Simulation summary

According to r²SCAN, UAuGe (space group #194) has an average QTAIM atomic volume of U of 21.8 Å³, an average QTAIM atomic volume of Au of 23.9 Å³ and an average QTAIM atomic volume of Ge of 20.7 Å³.

According to r²SCAN, La4InGe (space group #11) has an average QTAIM atomic volume of La of 28.7 Å³, an average QTAIM atomic volume of In of 42.5 Å³ and an average QTAIM atomic volume of Ge of 34.5 Å³.

According to r²SCAN, CaCo2In5 (space group #71) has an average QTAIM atomic volume of Ca of 16.5 Å³, an average QTAIM atomic volume of Co of 18.4 Å³ and an average QTAIM atomic volume of In of 24.6 Å³.

At the r²SCAN level, Ru2TaSi (space group #139) shows an average QTAIM atomic volume of Ru of 16.1 Å³ and an average QTAIM atomic volume of Ta of 12.1 Å³.

At the r²SCAN+U level, TiNbO4 (space group #119) shows an average QTAIM atomic volume of Ti of 7.9 Å³, an average QTAIM atomic volume of Nb of 9.4 Å³ and an average QTAIM atomic volume of O of 14.5 Å³.

According to r²SCAN+rVV10, FrAuNpSe3 (space group #63) has an average QTAIM atomic volume of Fr of 40.6 Å³, an average QTAIM atomic volume of Au of 23.8 Å³, an average QTAIM atomic volume of Np of 19.9 Å³ and an average QTAIM atomic volume of Se of 32.3 Å³.

At the r²SCAN level, NiCo3Cr8S16 (space group #25) shows an average QTAIM atomic volume of Ni of 13.1 Å³, an average QTAIM atomic volume of Co of 13.0 Å³, an average QTAIM atomic volume of Cr of 9.5 Å³ and an average QTAIM atomic volume of S of 22.3 Å³.

At the r²SCAN level, YbIr2 (space group #227) shows an average QTAIM atomic volume of Yb of 14.1 Å³ and an average QTAIM atomic volume of Ir of 19.3 Å³.

According to r²SCAN, Ba2Mg6RhZn (space group R-3m) has an average QTAIM atomic volume of Ba of 33.5 Å³, an average QTAIM atomic volume of Mg of 14.2 Å³, an average QTAIM atomic volume of Rh of 65.6 Å³ and an average QTAIM atomic volume of Zn of 60.6 Å³.

At the r²SCAN+rVV10 level, Tl2UPu2Se6 (space group C2/m) shows an average QTAIM atomic volume of Tl of 32.5 Å³, an average QTAIM atomic volume of U of 21.0 Å³, an average QTAIM atomic volume of Pu of 21.7 Å³ and an average QTAIM atomic volume of Se of 35.6 Å³.

At the r²SCAN level, YV2Pd9 (space group #123) shows an average QTAIM atomic volume of Y of 12.9 Å³, an average QTAIM atomic volume of V of 10.3 Å³ and an average QTAIM atomic volume of Pd of 16.8 Å³.

At the r²SCAN level, Sr2CuNpS5 (space group Cmc21) shows an average QTAIM atomic volume of Sr of 18.8 Å³, an average QTAIM atomic volume of Cu of 13.1 Å³, an average QTAIM atomic volume of Np of 18.4 Å³ and an average QTAIM atomic volume of S of 28.5 Å³.